Simulation summary

We ran DFT-r2SCAN on mercury at the silver position (Hg$_{Ag}$) in AgCu$_2$AuSn$_2$ (C2/c) (site fraction 1/6) and found that its density of states within about 0.4 eV of the Fermi level is 0.317 states/eV per atom.